- molecular H2 at an interstitial site in a-In-Zn-O (In:Zn atomic ratio 1:5), mean over sites next to voids: DD-PBE0 + transition-state theory with r2SCAN prefactors (remark: a learned potential made the glass; not checked against measurements) log10 of the lowest-barrier hop rate per second for H2 migration, charge 0, at 100 °C 2.6, log10 of the lowest-barrier hop rate per second for H2 migration, charge 0, at 250 °C 5.4, log10 of the lowest-barrier hop rate per second for H2 migration, charge 0, at 400 °C 6.9
- HfZrO4 (Pc), vacancy of Hf next to a vacancy of O, polar orthorhombic phase, Hf and Zr in alternate (001) planes, charge -1, spin 1/2, on the O site with 2 Hf and 1 Zr at a mean 2.11 Å, about C1 symmetry, nucleus: O with 1 Hf at 2.09 Å and 2 Zr at 2.10 to 2.12 Å, 2.72 Å from the atom with the most spin: DD-PBE0 on HSE06 geometries (remark: this charge is never the stable one) ¹⁷O isotropic hyperfine coupling constant -4.83 MHz, A_dip(¹⁷O) (A∥ = A_iso + 2A_dip) -3.50 MHz, quadrupolar coupling constant χ of oxygen-17 1.29 MHz, atomic spin population (Voronoi partitioning) 0.019 electrons
- low-density a-InGaZnO4 (ρ = 4.75 g/cm³), O atom (bonded to 2 In, 1 Ga and 1 Zn; 3.48 Å from the defect) at an O vacancy (charge 0; the missing O was bonded to 3 In; nearest metals In at 1.9 Å, In at 2.0 Å, In at 3.0 Å, Zn at 3.3 Å and In at 3.6 Å): r2SCAN (remark: not checked against measurements; a learned potential made the glass; with the core hole its sign may differ) O 1s binding energy shift without final-state effects, relative to the O average in the defect-free film 0.30 eV, O 1s binding energy shift in the initial-state approximation, relative to the same atom without the defect -0.26 eV
- tantalum hemicarbide (P-3m1, No. 164), Ag(C): r2SCAN (remark: not checked against measurements) dissolution energy of Ag with bulk Ag and diamond as reference states 9.24 eV
- an interstitial O2 molecule in amorphous Ga-Zn oxide (Ga:Zn = 1:5): HSE06 (remark: a learned potential made the glass; not checked against measurements, and a related check on crystals missed) standard deviation over sites beside voids of the effective correlation energy U 0.26 eV
- α-silicon nitride, P(Si), Wyckoff position 6c, coordinated by 4 N at an average distance of 1.73 Å: DD-RSH-CAM (remark: this charge state isn't settled) nearest-neighbour P–N distance, charge state +1 1.64 Å, magnitude of the P displacement from its lattice site for defect charge +1 0.01 Å, nearest-neighbour P–N distance, charge state -1 1.67 Å, magnitude of the P displacement from its lattice site for defect charge -1 0.96 Å, nearest-neighbour P–N distance, charge state -3 1.72 Å, magnitude of the P displacement from its lattice site for defect charge -3 0.87 Å
- ferroelectric orthorhombic hafnium oxide, V(O)–N(O), charge 0, spin 1/2, on the O site with 3 Hf at a mean 2.10 Å and the O site with 4 Hf at a mean 2.18 Å, about C1 symmetry, nucleus: O with 3 Hf at 2.06 to 2.15 Å, 2.1 Å from the atom with the most spin: HSE06 (remark: the electron may be partly the host's own) ¹⁷O isotropic hyperfine coupling constant -11.4 MHz, A_dip(¹⁷O) (A∥ = A_iso + 2A_dip) -3.17 MHz, quadrupolar coupling constant χ of oxygen-17 1.23 MHz, EFG asymmetry parameter η 0.57, atomic spin population (Voronoi partitioning) 0.046 electrons, Ns↑ − Ns↓ in the atom's PAW sphere 0.001 electrons
- on Rh(111), the step BHOC(CH3)(CHC(CH3)(O))(a) → acac(a) + BH(a), acac: acetylacetonate: harmonic transition-state theory on r2SCAN+rVV10//rev-vdW-DF2 (remark: the same calculation in rev-vdW-DF2 missed its lab check on barriers; the slab's lower magnetic state isn't used) lg(k_fwd/s⁻¹) at 200 °C 0.0, lg(k_fwd/s⁻¹) at 300 °C 2.4, lg(k_fwd/s⁻¹) at 400 °C 4.0, log10 of the site-normalized backward rate constant in s⁻¹ at unit coverages, 300 °C 7.2
- gas-phase electron-impact dissociative ionization LaCl2I + e⁻ → Cl⁺ + LaClI + 2e⁻: PBE0-D3(BJ)//ωB97X-D3(BJ) (remark: not checked against measurements) thermochemical threshold at 0 K 18.19 eV
- gas-phase DEA reaction CHClBr2 + e⁻ → CHBr2 + Cl⁻: B2GP-PLYP-D3(BJ)//ωB97X-D3(BJ) (remark: not checked against measurements) thermochemical threshold at 0 K -0.40 eV
- wurtzite GaN (P63mc), F on N's site next to a vacancy of Ga, charge +1, spin 1, about Cs symmetry, nucleus: N with 3 Ga at 1.87 to 1.88 Å, 3.41 Å from the atom with the most spin: HSE06 (remark: the ground state is unsure) p-orbital spin population in the atom's PAW sphere 0.095 electrons
- Si–Sn bond cleavage in SiF3-SnH3 (a cluster model of SiGeSn) by HF2⁻ in aqueous solution, associative pathway, 3 additional explicit waters, etchant concentration 1 mol/L: ωB97M-V/SMD//B3LYP-D4 (remark: this method missed its lab check) electronic energy of TS4 (H transfer) relative to the separated reactants -75.8 kJ mol⁻¹, E_elec(PC) rel. to isolated reactants -202.5 kJ mol⁻¹
- aluminum nitride (P6_3mc, No. 186), V_N at an (a+c)-type threading dislocation, b = (1/3)⟨11-23⟩, u = [0001], gliding on (1-100), lowest-energy core of those found, linear defect density 1/(10.0 Å): r2SCAN (remark: this method missed its lab check in Si; may not be converged with the cell's size) defect–dislocation binding energy at EF = EV + 0.9 eV, positive for attraction 3.75 eV, defect–dislocation binding energy at EF = EV + 3.58 eV, positive for attraction 4.27 eV
- atomic P adsorbate/Ru(0001) system: rev-vdW-DF2 total net Bader charge summed over the adsorbate atoms -0.14 e, work function change upon adsorption at one adsorbate per 1.02 nm² 0.01 eV, ω_max of the adsorbate (harmonic) 335 cm^-1
- SiO2, recoiling O atom, α-quartz structure, bonded to 2 Si, 180-atom cell at 0 K, kicked along [0.1 0.09 -0.19 1], 54° from pointing at a bonded neighbour, on a line that passes 1.3 Å from the Si atom 1.0 Å ahead, one trajectory after a recoil of 15.7 eV: r2SCAN molecular dynamics potential energy increase ΔU with respect to the ideal lattice after 2.45 fs 1.73 eV, potential energy increase ΔU with respect to the ideal lattice after 4.09 fs 3.58 eV, potential energy increase ΔU with respect to the ideal lattice after 5.8 fs 4.76 eV, potential energy increase ΔU with respect to the ideal lattice after 8.6 fs 5.75 eV, potential energy increase ΔU with respect to the ideal lattice after 12.76 fs 8.14 eV, potential energy increase ΔU with respect to the ideal lattice after 18.91 fs 10.52 eV
- Mo(C6H6)2 adsorbed on 4H-SiC(0001) with monolayer OH termination of the top Si atoms, coverage 1.02 × 10¹⁴ cm⁻², molecular state: rev-vdW-DF2//r2SCAN+rVV10 (remark: not checked against measurements; the gap nearly closes, so it's sensitive to the cell and method; an idealized termination) energy of adsorption, negative when adsorption is favorable -0.47 eV
- the gas-phase dissociative electron attachment e⁻ + GaBr3(NHMe2) → GaBr2(NHMe2) + Br⁻: r2SCAN-D4//ωB97X-D3(BJ) (remark: not checked against measurements) thermochemical threshold at 0 K 0.51 eV
- gas-phase dissociative ionization e⁻ + SiCl2(OSiMe3) → SiCl2 + OSiMe3⁺ (rearranged) + 2 e⁻: B2GP-PLYP-D3(BJ)//ωB97X-D3(BJ) (remark: not checked against measurements) thermochemical threshold at 0 K 9.92 eV
- wurtzite zinc oxide (P6_3mc, No. 186), V(O)–V(O), total magnetic moment 1 μB for q = +1 and 0 μB for q = 0: DD-r2SCAN (remark: one charge is never the lowest (negative U); the pair isn't bound at some charges; from an extrapolated curve; such barriers missed their lab check, and real ones can be far lower) Eb,n (classical, CC diagram, q = +1 before capture) 0.01 eV
- the aqueous cleavage of the Si-C bond of Si(OH)F2-CH2SiH3 (a cluster model of SiC or SiCO) by F⁻, 3 further explicit waters, etchant at 1 mol/L, associative path: ωB97M-V/SMD//B3LYP-D4 (remark: this method missed its lab check) ΔG‡(25 °C, largest rise from reactants or any earlier minimum) 137.8 kJ mol⁻¹, log10 of the Eyring rate constant per bond (s⁻¹) at 25 °C and 1 M etchant -11.4, log_10 of the per-bond second-order Eyring rate constant (M⁻¹ s⁻¹) at 25 °C in the dilute limit -11.4
- layered hexagonal (held flat) GaN with Sc on 41.7% of the cation sites, clamped to the wurtzite phase's (0001) plane at 0% biaxial strain, one quasi-random Ga28Sc20N48 cell: r2SCAN+rVV10 (remark: not checked against measurements) ΔE relative to the wurtzite film 257.7 meV per formula unit
- gas-phase reaction WCl5(NEt2) → WCl5 + NEt2: PBE0-D3(BJ) (remark: not checked against measurements; spin-orbit coupling is treated only roughly) bond dissociation enthalpy (BDE) at 298 K 194.5 kJ mol⁻¹, reaction entropy change at 298 K, 1 bar 204 J/(mol K)
- one Ne atom on free-standing monolayer h-BN with a four-atom hole (one N and its three neighbours) whose 6 rim atoms each carry one H: transition-state theory on r2SCAN+rVV10 (remark: not checked against measurements; rough, by a factor of ten or more; no tunnelling) log10 of the number of permeation-barrier crossings per pore per second from feed gas at 1 bar and 25 °C -1.1, common logarithm of the kinetic prefactor in s⁻¹ for transmission through one opening from gas at 1 bar and 25 °C 6.0, log10 of the number of permeation-barrier crossings per pore per second from feed gas at 1 bar and 400 °C 3.1, common logarithm of the kinetic prefactor in s⁻¹ for transmission through one opening from gas at 1 bar and 400 °C 6.3
- a-Al2O3 slab with 7.2 surface OH per nm², reaction [C5H7O2]* + Mo(CO)6 → [C5H7O2]Mo(CO)5* + CO at a full inhibitor layer of acetylacetone (enol) (bound by Hacac + OH* → C5H7O2* + H2O; 3.6 per nm²), less one molecule per cell,, cell footprint 1.11 nm², gas pressure set to 10 Pa: transition-state theory on HSE06-D3(BJ)//r2SCAN+rVV10 (remark: not checked against measurements; one patch of a glass that a learned potential made; the slab has a lower form; with estimated vibrations) Arrhenius activation energy of the reaction from the adsorbed state at 250 °C 1.26 eV, log10 of the forward rate constant from the adsorbed state (s⁻¹) at 250 °C 1.1, log kb (base 10, backward reaction, s⁻¹) at 250 °C 8.0, log10 of the reaction probability per impingement at T = 250 °C -11.3